DFT results

[r²SCAN molecular dynamics] initially bare Ge(100), with buckled dimers (p(2×2)), then modified (added Br: 12.5 per nm²), recoil ejection of GeBr2 from the surface, kick along the outward normal to the group GeBr2 as a whole, which has 2 Ge-Ge bonds to the surface and whose Ge lies 1.57 Å below the highest atom, 1.28 nm² cell at 0 K, one trajectory after a recoil of 3.29 eV: largest displacement of any substrate atom when the GeBr2 fragment breaks free of the surface = 1.85 Å